Simulation summary

Task: estimate the LDA result for SrCa4S5(100) surface in C2/m (11.6-Å-thick slab).
Answer: electron affinity 3.3 eV

Q: What does r²SCAN+rVV10 give for RhNi4Al5(110) surface in P4/mmm (8.2-Å-thick slab)?
A: The work function is 4.9 eV.

Q: What does OFR2 give for Ti6Ni2N in C2/m (remark: doubtful: it includes the strain energy of another functional's geometry)?
A: The energy of formation is -0.7 eV per atom.

Q: What does PBEsol give for Ir4Co6NiPtAl4 in Fmmm?
A: The volume is 12 Å³ per atom.

Q: What does PBEsol give for the (100) surface of MgZrRh in P4/nmm (16.2 Å film)?
A: The work function is 3.9 eV.

Task: estimate the r²SCANh result for a neutral arsenic vacancy defect (VAs) in KAsS3 in P21 (30 atoms per supercell).
Answer: calculated gap between filled and empty levels 0.861 eV, net spin moment of the cell 1 μB and largest spin moment on one atom 0.310 μB

Q: What does HSE06 give for a magnesium-for-scandium substitution (MgSc) in B1 scandium monosulfide (on 1 of 16 sublattice sites)?
A: The substitution energy is 1.0 eV.

Task: estimate the PBEsol result for CoPt3 in I4/mmm.
Answer: calculated band gap 0.0 eV